Calculated properties

HISS+SOC gives a (010) slab of K2PbSn2Se4 [C2/m, monoclinic] (6.2 Å thick) an electron affinity (EA) of 3.42 eV.